Computed values

Ca3V2O8 [C2/m], Fe substituting for Ca (site 1 of 2), 1 in 12 by HSE06 hybrid DFT (remark: doubtful: the cell's symmetry or starting geometry may have kept it from a lower structure) => substitutional energy 4.35 eV
ZnAs₂ [P4₃2₁2], Al_Zn, 1 in 16 by HSE06 hybrid DFT => substitutional energy 0.62 eV
Ca₂HfO₄ [Pbam], Zr_Hf, 1 in 4 by GGA-PBEsol => substitutional energy 0.17 eV
cubic GaAs, Ta_Ga, 1 in 16 by HSE06 hybrid DFT (remark: doubtful: it includes the strain energy of another functional's geometry) => substitutional energy 2.34 eV
La2TiIr4Ge3 [C222], Co substituting for Ir (site 1 of 3), 1 in 12 by r2SCAN+rVV10 => substitutional energy 1.00 eV
La₅As₄S [Fmmm], Bi_As (site 1 of 2), 1 in 12 by GAM => substitutional energy 1.47 eV
scheelite-type BaWO₄ [I4₁/a], Rb_Ba, 1 in 4 by HSE06 hybrid DFT (remark: doubtful: it includes the strain energy of another functional's geometry) => substitutional energy 6.47 eV
La3Sn4Bi [I4/mcm], Ga substituting for Sn, 1 in 16 by GGA-PBEsol => substitutional energy 0.04 eV
Sn2S3Te [P3m1], Ge substituting for Sn (next to 3 S and 3 Te), 1 in 8 by mBEEF (remark: doubtful: it includes the strain energy of another functional's geometry) => substitutional energy 0.56 eV
Ga4Al3P2As5 [R3m], Si substituting for Ga (site 3 of 4), 1 in 12 by SCAN+rVV10 (remark: doubtful: it includes the strain energy of another functional's geometry) => substitutional energy 1.58 eV
Ni₆CuIn₅ [P-6m2], Ga_In (site 2 of 4), 1 in 15 by BEEF-vdW => substitutional energy -0.43 eV
LaNiAuSn₂ [Cmme], Bi_Sn (5-fold site), 1 in 12 by PET-MAD-S 1.6 (machine-learned potential) => substitutional energy 0.40 eV
ordered Sn₀.₁₂₅Ge₀.₆₂₅Si₀.₂₅ [Pmm2], Pb_Sn, 1 in 4 by DFT-LDA => substitutional energy 0.72 eV
LaScNiS₃ [P2₁/m], Se_S (4-fold site), 1 in 12 by HSE06 hybrid DFT => substitutional energy 0.34 eV
MoSi2-type Au₂Al, Cu_Al, 1 in 9 by AM05 (remark: doubtful: it includes the strain energy of another functional's geometry) => substitutional energy 1.00 eV
rhombohedral perovskite BiAlO₃, Pt_Al, 1 in 8 by GGA-PBEsol => substitutional energy 8.77 eV